## B3Al2As4Sb (space group R3m)
HSE results
elastic constant C13: 42.32 GPa
elastic constant C33: 241.8 GPa
elastic constant C44: 55.87 GPa
Voigt-Reuss-Hill Poisson ratio ν_VRH: 0.217
Vickers hardness predicted by an empirical model: 10.34 GPa
longitudinal acoustic velocity (polycrystalline average): 6.374 km s⁻¹

## MgY2SnO6 (space group R-3)
GGA-PBEsol results
elastic constant C13: 51.23 GPa
elastic constant C33: 140.6 GPa
elastic constant C44: 59.04 GPa
Voigt-Reuss-Hill Poisson ratio ν_VRH: 0.259
longitudinal acoustic velocity (polycrystalline average): 5.934 km s⁻¹
shear sound speed (polycrystalline): 3.382 km s⁻¹

## HgGeF₆ (space group R-3)
PBEsol+D3 results
elastic constant C13: 34.55 GPa
elastic constant C33: 67.47 GPa
elastic constant C44: 31.18 GPa
Voigt-Reuss-Hill Poisson ratio ν_VRH: 0.327
longitudinal acoustic velocity (polycrystalline average): 3.205 km s⁻¹
shear sound speed (polycrystalline): 1.625 km s⁻¹

## Cu2AuIn (space group P4/mmm)
HSE results
elastic constant C13: 104.4 GPa
elastic constant C33: 127.2 GPa
elastic constant C44: 66.46 GPa
Voigt-Reuss-Hill Poisson ratio ν_VRH: 0.350
longitudinal acoustic velocity (polycrystalline average): 3.775 km s⁻¹
shear sound speed (polycrystalline): 1.814 km s⁻¹

## VTaNb (space group P3m1)
GGA-PBEsol results
elastic constant C13: 158.6 GPa
elastic constant C33: 262.4 GPa
elastic constant C44: 55.82 GPa
directionally averaged bare plasma frequency: 6.243 eV
Drude ħω_p (ab-plane component): 6.075 eV
Drude plasma frequency for light polarized along c: 6.565 eV

## EuNiZnAl₂ (space group I4mm)
HSE results
elastic constant C13: 58.69 GPa
elastic constant C33: 90.75 GPa
elastic constant C44: 38.66 GPa
maximum local spin moment: 6.934 μB
Voigt-Reuss-Hill Poisson ratio ν_VRH: 0.320
longitudinal acoustic velocity (polycrystalline average): 4.210 km s⁻¹

## BaPtZnIn (space group R3m)
GGA-PBEsol results
elastic constant C13: 35.90 GPa
elastic constant C33: 64.46 GPa
elastic constant C44: 13.17 GPa
Voigt-Reuss-Hill Poisson ratio ν_VRH: 0.353
longitudinal acoustic velocity (polycrystalline average): 3.116 km s⁻¹
shear sound speed (polycrystalline): 1.484 km s⁻¹

## MgY₂ZrN₄ (space group I-42m)
GGA-PBEsol results
elastic constant C13: 107.6 GPa
elastic constant C33: 141.0 GPa
elastic constant C44: 55.68 GPa
Voigt-Reuss-Hill Poisson ratio ν_VRH: 0.361
longitudinal acoustic velocity (polycrystalline average): 6.087 km s⁻¹
shear sound speed (polycrystalline): 2.842 km s⁻¹

## SrAu (space group R-3m)
vdW-DF-C09 results
elastic constant C13: 16.06 GPa
elastic constant C33: 21.46 GPa
elastic constant C44: 6.39 GPa
Voigt-Reuss-Hill Poisson ratio ν_VRH: 0.374
longitudinal acoustic velocity (polycrystalline average): 2.392 km s⁻¹
shear sound speed (polycrystalline): 1.075 km s⁻¹

## YNi₂Ga (space group R-3m)
GGA-PBEsol results
elastic constant C13: 60.41 GPa
elastic constant C33: 121.8 GPa
elastic constant C44: 32.66 GPa
directionally averaged bare plasma frequency: 5.609 eV
Drude ħω_p (ab-plane component): 6.283 eV
Drude plasma frequency for light polarized along c: 3.926 eV

## NaCd₂AlS₄ (space group I-42m)
GGA-PBEsol results
elastic constant C13: 45.65 GPa
elastic constant C33: 49.00 GPa
elastic constant C44: 24.53 GPa
Voigt-Reuss-Hill Poisson ratio ν_VRH: 0.362
longitudinal acoustic velocity (polycrystalline average): 4.477 km s⁻¹
shear sound speed (polycrystalline): 2.082 km s⁻¹

## V₃Mn₂Fe (space group P4/mmm)
GGA-PBEsol results
elastic constant C13: 159.6 GPa
elastic constant C33: 462.5 GPa
elastic constant C44: 91.73 GPa
maximum local spin moment: 0.537 μB
Voigt-Reuss-Hill Poisson ratio ν_VRH: 0.313
longitudinal acoustic velocity (polycrystalline average): 7.240 km s⁻¹

## Ni₂CuGa (space group I4/mmm)
GGA-PBEsol results
elastic constant C13: 173.0 GPa
elastic constant C33: 232.2 GPa
elastic constant C44: 122.3 GPa
Voigt-Reuss-Hill Poisson ratio ν_VRH: 0.325
longitudinal acoustic velocity (polycrystalline average): 5.637 km s⁻¹
shear sound speed (polycrystalline): 2.871 km s⁻¹

## Al₃PO₇ (space group R3m)
GGA-PBEsol results
elastic constant C13: 120.2 GPa
elastic constant C33: 324.7 GPa
elastic constant C44: 88.81 GPa
Voigt-Reuss-Hill Poisson ratio ν_VRH: 0.287
longitudinal acoustic velocity (polycrystalline average): 9.439 km s⁻¹
shear sound speed (polycrystalline): 5.156 km s⁻¹

## ordered In₀.₅Ga₀.₅Se (space group R3m)
HSE06+D3(BJ) results
elastic constant C13: 14.38 GPa
elastic constant C33: 44.87 GPa
elastic constant C44: 13.25 GPa
Voigt-Reuss-Hill Poisson ratio ν_VRH: 0.251

## VPd₂Cu (space group P4/mmm)
HSE results
elastic constant C13: 138.4 GPa
elastic constant C33: 235.1 GPa
elastic constant C44: 93.45 GPa
Voigt-Reuss-Hill Poisson ratio ν_VRH: 0.329
longitudinal acoustic velocity (polycrystalline average): 5.189 km s⁻¹
shear sound speed (polycrystalline): 2.617 km s⁻¹